{"formula": "Sr4Ti2MoRuO12", "sg": "I4/mmm, No. 139", "xc": "HSE12s", "VRH shear modulus G [GPa]": 108.4, "modulus of elasticity (Hill average) [GPa]": 273.3, "maximum zone-centre vibrational frequency of the computational cell [cm⁻¹]": 849.9, "Poisson's ratio (Hill)": 0.261, "polycrystalline longitudinal elastic wave velocity vl [km s⁻¹]": 7.580, "vt (polycrystal) [km s⁻¹]": 4.311}
{"formula": "ordered Cd0.8Hg0.2Se0.2Te0.8", "sg": "Imm2, No. 44", "xc": "PET-MAD-S 1.6+D3(BJ) (machine-learned potential)", "VRH shear modulus G [GPa]": 11.64, "modulus of elasticity (Hill average) [GPa]": 31.92, "Poisson's ratio (Hill)": 0.371, "polycrystalline longitudinal elastic wave velocity vl [km s⁻¹]": 3.036, "vt (polycrystal) [km s⁻¹]": 1.373, "Debye temperature from elastic constants [K]": 143.2}
{"formula": "Mo2VO6", "sg": "P42/mnm, No. 136", "xc": "PBEsol", "remark": "doubtful", "VRH shear modulus G [GPa]": 127.3, "modulus of elasticity (Hill average) [GPa]": 330.5, "elastic stiffness c11 [GPa]": 382.2, "elastic stiffness c12 [GPa]": 279.7, "elastic stiffness c13 [GPa]": 184.7, "elastic stiffness c33 [GPa]": 400.5}
{"formula": "La4Co2Si3Ge", "sg": "Cm", "xc": "PET-OMat-S (machine-learned potential)", "VRH shear modulus G [GPa]": 31.06, "modulus of elasticity (Hill average) [GPa]": 81.82, "maximum zone-centre vibrational frequency of the computational cell [cm⁻¹]": 319.8, "energy of mixing ΔE_mix (reference states: La2CoGe2 and La2CoSi2, both in space group C2/m) [meV per atom]": 10.96, "Poisson's ratio (Hill)": 0.317, "polycrystalline longitudinal elastic wave velocity vl [km s⁻¹]": 4.351}
{"formula": "Sc5SbSe4", "sg": "Immm, No. 71", "xc": "MACE-MPA-0 (machine-learned potential)", "VRH shear modulus G [GPa]": 37.60, "modulus of elasticity (Hill average) [GPa]": 95.22, "Poisson's ratio (Hill)": 0.266, "polycrystalline longitudinal elastic wave velocity vl [km s⁻¹]": 4.801, "vt (polycrystal) [km s⁻¹]": 2.709, "Debye temperature from elastic constants [K]": 322.8}
{"formula": "MnAu2Sn6", "sg": "Immm, No. 71", "xc": "MACE-MPA-0 (machine-learned potential)", "remark": "doubtful: it relaxed to a cell whose proportions differ from the given one's by over 8%", "VRH shear modulus G [GPa]": 11.69, "modulus of elasticity (Hill average) [GPa]": 32.76, "Poisson's ratio (Hill)": 0.401, "polycrystalline longitudinal elastic wave velocity vl [km s⁻¹]": 2.872, "vt (polycrystal) [km s⁻¹]": 1.169, "Debye temperature from elastic constants [K]": 134.7}
{"formula": "Na2CdSiSe4", "sg": "I-42m, No. 121", "xc": "PET-OMAD-S (machine-learned potential)", "VRH shear modulus G [GPa]": 12.93, "modulus of elasticity (Hill average) [GPa]": 33.85, "elastic stiffness c11 [GPa]": 40.19, "elastic stiffness c12 [GPa]": 24.57, "elastic stiffness c13 [GPa]": 14.28, "elastic stiffness c33 [GPa]": 86.74}
{"formula": "AgIn3Sb2Te2", "sg": "P-4m2, No. 115", "xc": "SevenNet-l3i5 (machine-learned potential)", "VRH shear modulus G [GPa]": 11.27, "modulus of elasticity (Hill average) [GPa]": 30.65, "elastic stiffness c11 [GPa]": 56.05, "elastic stiffness c12 [GPa]": 23.88, "elastic stiffness c13 [GPa]": 30.90, "elastic stiffness c33 [GPa]": 46.17}